Q: What does r2SCAN+rVV10 give for the band of the C-H stretch of CH2 bonded to C and N (the lower in wavenumber of 2 such; one mode per cell) at the reacting site before the step O-Hf(NEtMe)(OH)2* + H2O → O-Hf(OH)3* + HNEtMe (earlier: Hf(NEtMe)4 binds at O-H and loses NEtMe as HNEtMe, then H2O replaces the grafted group's NEtMe with OH, releasing HNEtMe (twice)) on α-cristobalite SiO2(101) slab bearing 4.9 single silanols (≡Si-OH) per square nanometer of surface (computational cell 1.6 nm² in area) (remark: such values missed their lab check in r2SCAN+rVV10)?
A: The harmonic wavenumber is 2953 1/cm, the fundamental frequency in the Morse oscillator model is 2822 1/cm and the harmonic frequency ω of the deuterated analog (D for H) is 2154 1/cm.

Q: What does optB88-vdW on rev-vdW-DF2 geometries give for an ordered monolayer of the carboxylic acid C5H10O2 (R-COOH → RCOO* + ½ H2, R = butyl) on clean Cu(110) (remark: this kind of calculation missed its lab check)?
A: The SAM packing density with the lowest energy per adsorbate (3.72 vs 4.46 vs 5.58) is 4.46 molecules/nm².

Q: What does LAK on r2SCAN geometries give for a Zn atom (bonded to 4 O; 3.31 Å from the defect) at an O vacancy holding one H (charge -1; as H on metal; the missing O was bonded to 1 Ga and 3 Zn; nearest metals Ga at 1.8 Å, Zn at 1.9 Å, Zn at 2.5 Å, Zn at 2.9 Å and Zn at 3.3 Å) in amorphous In-Ga-Zn oxide (In:Ga:Zn = 2:1:3) (remark: such values missed their lab check; a learned potential made the glass; it may ionize in a larger cell; metals trap two of the electrons, and in HSE06 such forms are almost never as stable as charge +1; the sign means little, as η is near 1)?
A: The ⁶⁷Zn NMR quadrupolar coupling parameter C_Q is 17.7 MHz.

Task: estimate the DFT (r2SCAN) result for a Ga atom (with a share of the trapped electrons; neighbours O at 1.89, 1.90 and 1.95 Å; nearest metal Zn at 2.34 Å; 1.94 Å from the defect) at an O vacancy (charge 0; the missing O was bonded to 2 Ga and 1 Zn; nearest metals Zn at 1.5 Å, Ga at 1.9 Å, Ga at 2.4 Å, Ga at 2.9 Å and Zn at 3.2 Å) in amorphous Ga-Zn mixed oxide with a molar Ga-to-Zn ratio of 1:2 (remark: not checked against measurements; a learned potential made the glass; includes a lasting rearrangement of the glass; with the core hole its sign may differ).
Answer: initial-state Ga 1s core-level shift (CLS) from the mean Ga binding energy in the defect-free film -0.48 eV and initial-state gallium 1s core-electron binding energy minus that of the same atom without the defect -0.38 eV

Task: estimate the DD-r2SCAN result for the Br_{O} defect in monoclinic Ga2O3 (O site surrounded by 3 Ga atoms averaging 1.91 Å away, m_tot(q = +2) = 1 μB, m_tot(q = +1) = 0 μB) (remark: one charge is never the lowest (negative U); the host also self-traps holes; from an extrapolated curve; such barriers missed their lab check, and real ones can be far lower).
Answer: classical activation energy for hole capture at charge +1, from the CC diagram 0.03 eV and nonradiative hole capture barrier in the Marcus approximation, charge state +1 before capture 0.03 eV

Task: estimate the hybrid DFT (HSE06) result for Ti_{Hf}–Si_{Hf} in baddeleyite-type HfO2 (charge +1, spin 1/2, about C1 symmetry, nucleus: O with 3 Hf at 2.04 to 2.14 Å, 4.8 Å from the atom with the most spin) (remark: a lower, rearranged state exists).
Answer: principal component of A(¹⁷O) with the smallest absolute value -0.43 MHz, intermediate-magnitude principal value of the ¹⁷O hyperfine tensor -0.57 MHz, principal component of A(¹⁷O) with the largest absolute value -13.8 MHz and core spin-polarisation contribution to A_iso(¹⁷O) 3.58 MHz

Q: What does TASK on r2SCAN geometries give for InP (F-43m) with Pb on 6.25% of the In sites (1.2×10²¹ cm⁻³) (periodic array of neutral dopants, at the undoped r2SCAN+rVV10 lattice, no spin-orbit coupling) (remark: not checked against measurements; its carriers are neither clearly free nor bound)?
A: The calculated centre of gravity of the majority-spin impurity band in the band gap above the top of the valence band is 1.16 eV, the calculated minimum energy E_min of the impurity-derived majority-spin gap states (vs. VBM) is 0.84 eV, the calculated energy from the top of the valence band to the top of the majority-spin impurity band within the bandgap is 1.23 eV, the electron filling of the in-gap majority-spin dopant band is 98 %, the Pb character of the majority-spin in-gap impurity band is 28 % and the weight of the majority-spin in-gap impurity band on the neighbors of Pb is 51 %.

Task: estimate the PBEsol on r2SCAN geometries result for a struck Ga lattice atom in cubic GaSb in F-43m, cubic (PKA coordinated by 4 Sb, 144-atom supercell, 0 K, recoil direction [-1 -0.72 0.65], 11° from the direction to a bonded neighbor, impact parameter 0.5 Å with the Sb atom 2.6 Å ahead, single trajectory, PKA energy 15.7 eV) (remark: not checked against measurements; the pseudopotentials are a few % off in the closest collision).
Answer: trajectory maximum of E_pot − E_pot(perfect crystal) 10.83 eV

Q: What does hybrid DFT (HSE06) give for Zr_{Al}–Ge_{Al} in sapphire (Al2O3) (minimum-energy configuration at every charge state) (remark: not checked against measurements)?
A: The lowest principal value of the defect elastic dipole, q = -2, Fermi energy at the valence-band maximum (expansion positive) is 17.3 eV, the elastic dipole P_mid (intermediate eigenvalue, positive for outward expansion of the crystal), charge -2, E_F = VBM is 62.3 eV and the largest principal elastic dipole component, q = -2, Fermi level referenced to and set at the VBM (positive sign for lattice dilation) is 62.3 eV.

Q: What does DFT (PBEsol) give for polar orthorhombic (Pca21) Hf0.5Zr0.5O2 with Se on 6.25% of the anion sites (fully relaxed, one Hf16Zr16O60Se4 special quasirandom structure (SQS), single-domain, x_1 along the long axis and x_3 along P, with P referenced to fluorite) (remark: not checked against measurements)?
A: The stiffness tensor element c11 is 311 GPa, the stiffness tensor element c22 is 287 GPa, the stiffness tensor element c33 is 301 GPa, the stiffness tensor element c23 is 128 GPa, the stiffness tensor element c13 is 107 GPa and the stiffness tensor element c12 is 162 GPa.

Task: estimate the r2SCAN ΔSCF on HSE06 geometries result for an N atom (bonded to 1 Si at 1.76 Å and 3 Ga at 1.98 to 2.04 Å; bonded to the added Si; 1.4 Å into the GaN from the interface at the Ga face (0001) of GaN) at a Ga dangling bond (backed by three N) with Si in place of the Ga (charge +1; spin moment 1 μB; 0.9 Å into the GaN from the interface at the Ga face (0001) of GaN) in a stack of SiO2/GaN (polar faces) (remark: atoms' shifts narrowly missed their lab check; one small model of the interface; the mean of any spin-split line).
Answer: N 1s binding energy shift referenced to the average in the interior of defect-free GaN 0.63 eV

Task: estimate the rev-vdW-DF2 result for the formation of HCO* and OH* from HCOOH* on rhodium (211) precovered with CH2CHCH2 at an areal density of 2.8 × 10¹⁴ cm⁻² (slab area 1.07 × 10⁻¹⁴ cm² per cell) (remark: this method missed its lab check on clean surfaces' barriers; the layer rearranges into a higher form than its reference, and a lower one may exist).
Answer: transition-state energy relative to the adsorbed reactant 0.53 eV and change in transition-state energy from the clean surface, with both energies relative to the gas 0.29 eV